Calculated properties

Task: estimate the transition-state theory on HSE06-D3(BJ)//r2SCAN+rVV10 result for the etch step (*O)3Si(NH2) + HF(g) + H2O(g) → (*O)3SiF + H2O(g) + NH3(g) (HF replacing NH2, with H2O as the proton's relay) on α-cristobalite SiO2(101) surface with 4.9 single silanols/nm² (1.63 nm² surface cell) (remark: r2SCAN+rVV10 missed its lab check on barriers; a higher saddle may lie on the way; a proton is already shared or passed in the adsorbed state; other bonds change too; the products lie above the transition state).
Answer: log10 of the rate constant of crossing the barrier in s⁻¹ (from the adsorbed state, 25 °C) -2.9, log10 of the rate constant of crossing the barrier in s⁻¹ (from the adsorbed state, 250 °C) 3.6 and log10 of the rate constant of crossing the barrier in s⁻¹ (from the adsorbed state, 600 °C) 7.0

Task: estimate the transition-state theory on rev-vdW-DF2//r2SCAN+rVV10 result for the etch step (*Ge)2GeBr2 → the surface without it + GeBr2(g) (GeBr2 leaving; once the site has reacted with 1 Br2) on Br-terminated Ge(100)-(2×1) (one Br per dimer atom) (1.28 nm² surface cell) (remark: r2SCAN+rVV10 missed its lab check on barriers; a lower path may exist; includes the strain of a crowded layer; one ligand starts as a bridge to another atom; other bonds change too).
Answer: log10 of the rate constant of crossing the barrier in s⁻¹ (25 °C) 4.4, log10 of the rate constant of crossing the barrier in s⁻¹ (250 °C) 8.0 and log10 of the rate constant of crossing the barrier in s⁻¹ (600 °C) 10.0

Q: What does transition-state theory on rev-vdW-DF2//r2SCAN+rVV10 give for the reaction O-H* + O-Sn(NMe2)3* → (O)2Sn(NMe2)2* + HNMe2 (later ligand exchange; following O-H* + Sn(NMe2)4 → O-Sn(NMe2)3* + HNMe2; the grafted Sn is bonded to two O of the surface) on monoclinic HfO2(-111) ALD starting surface with 2.3 terminal hydroxyls and 2.3 bridging hydroxyls (OH) per nm² (1.31 nm² surface cell) (remark: r2SCAN+rVV10 missed its lab check on barriers; the products lie above the transition state)?
A: The log10 of the rate constant of crossing the barrier in s⁻¹ (100 °C) is 0.0, the log10 of the rate constant of crossing the barrier in s⁻¹ (200 °C) is 2.6, the log10 of the rate constant of crossing the barrier in s⁻¹ (300 °C) is 4.3 and the log10 of the rate constant of crossing the barrier in s⁻¹ (400 °C) is 5.5.

Task: estimate the transition-state theory on HSE06-D3(BJ)//r2SCAN+rVV10 result for the reaction Si-H* + Al(OiPr)3 → Si-Al(OiPr)2* + iPrOH (ligand exchange on a hydrogen-ended surface) on H-terminated Si(100)-(2×1) with one H per dimer atom (1.18 nm² supercell) (remark: not checked against measurements; crowded by its periodic images; the products lie above the transition state).
Answer: log10 of the rate constant of crossing the barrier in s⁻¹ (from the adsorbed state, 100 °C) 1.9, log10 of the rate constant of crossing the barrier in s⁻¹ (from the adsorbed state, 200 °C) 4.2, log10 of the rate constant of crossing the barrier in s⁻¹ (from the adsorbed state, 300 °C) 5.8 and log10 of the rate constant of crossing the barrier in s⁻¹ (from the adsorbed state, 400 °C) 6.9